Q: What does DFT (PBEsol) give for Nb6CN2 (space group P-31m, #162)?
A: The density of electronic states g(E) within roughly 0.2 eV on either side of the Fermi level is 0.362 states/eV per atom, the polycrystalline shear modulus in the Voigt-Reuss-Hill approximation is 127.7 GPa, the Hill-averaged Young's modulus is 331.0 GPa, the elastic stiffness c11 is 435.9 GPa, the elastic stiffness c12 is 181.4 GPa and the elastic stiffness c13 is 189.7 GPa.

Task: estimate the vdW-DF2 result for the (11-20) Sc2SiSe surface (space group R-3m, #166) (slab thickness = 7.6 Å).
Answer: density of electronic states g(E) within roughly 0.2 eV on either side of the Fermi level 0.389 states/eV per atom

Q: What does HSEsol+SOC give for a (001) film of Y2PtSi (about 7 Å thick (on the ordered crystal's own axes), with Lu for the outermost Y)?
A: The density of electronic states g(E) within roughly 0.2 eV on either side of the Fermi level is 0.252 states/eV per atom.

Q: What does DFT (PBEsol) give for the (010) CaZr5N6 surface (space group C2/m, #12) (slab thickness = 9.7 Å) (remark: doubtful)?
A: The density of electronic states g(E) within roughly 0.2 eV on either side of the Fermi level is 0.352 states/eV per atom.

Q: What does HSE06 hybrid DFT give for the (100) Ti3Ga surface (space group Pmmn, #59) (slab thickness = 4.6 Å)?
A: The density of electronic states g(E) within roughly 0.2 eV on either side of the Fermi level is 1.150 states/eV per atom.

Q: What does r2SCAN+SOC give for Ag5Cu4 (space group Fmm2)?
A: The density of electronic states g(E) within roughly 0.2 eV on either side of the Fermi level is 0.253 states/eV per atom.

Task: estimate the DFT (PBEsol) result for the (110) CoNi5 surface (space group P4/mmm, #123) (slab thickness = 5.2 Å) (remark: doubtful).
Answer: density of electronic states g(E) within roughly 0.2 eV on either side of the Fermi level 1.597 states/eV per atom and spin polarization near EF -68.57 %

Q: What does r2SCAN+rVV10 give for the (110) Ti2CoZn surface (space group P4/mmm, #123) (slab thickness = 10.6 Å)?
A: The density of electronic states g(E) within roughly 0.2 eV on either side of the Fermi level is 0.781 states/eV per atom, the spin polarization near EF is 36.12 % and the max. atomic spin moment ms is 1.528 μB.

Task: estimate the r2SCAN meta-GGA result for a slab model of the (001) surface of Au5Cu4 (thickness ~7 Å, Ag replacing the outermost Au atoms).
Answer: density of electronic states g(E) within roughly 0.2 eV on either side of the Fermi level 0.251 states/eV per atom

Task: estimate the DFT (PBEsol) result for the (101) Y2ScCu3 surface (space group P4/mmm, #123) (slab thickness = 15.9 Å).
Answer: density of electronic states g(E) within roughly 0.2 eV on either side of the Fermi level 0.747 states/eV per atom

Task: estimate the HSE06 hybrid DFT result for CaNbO3 (space group R3c).
Answer: density of electronic states g(E) within roughly 0.2 eV on either side of the Fermi level 0.279 states/eV per atom

Task: estimate the HSE06 hybrid DFT result for the (11-20) Fe3Co5 surface (space group P3m1, #156) (slab thickness = 4.9 Å) (remark: doubtful: the cells may differ in a second way, such as a distortion that only some of them made, so their differences needn't come from the stated change).
Answer: density of electronic states g(E) within roughly 0.2 eV on either side of the Fermi level 0.199 states/eV per atom, spin polarization near EF -12.87 % and max. atomic spin moment ms 3.314 μB

Task: estimate the optB86b-vdW result for a nanosheet of TiTe5 (space group Cmcm, #63) (2L).
Answer: density of electronic states g(E) within roughly 0.2 eV on either side of the Fermi level 0.140 states/eV per atom

Q: What does DFT (PBEsol) give for CrFe3Sb4 (space group P-3m1, #164)?
A: The density of electronic states g(E) within roughly 0.2 eV on either side of the Fermi level is 0.846 states/eV per atom, the spin polarization near EF is -17.12 % and the max. atomic spin moment ms is 2.579 μB.

Task: estimate the DFT-LDA result for the (10-10) Hf3RhCo2Al3 surface (space group P-62m, #189) (slab thickness = 17.8 Å).
Answer: density of electronic states g(E) within roughly 0.2 eV on either side of the Fermi level 0.725 states/eV per atom

Task: estimate the rMS-RPBEl result for Ni5Cu (space group P4/mmm, #123).
Answer: density of electronic states g(E) within roughly 0.2 eV on either side of the Fermi level 1.129 states/eV per atom, spin polarization near EF -71.25 % and max. atomic spin moment ms 0.738 μB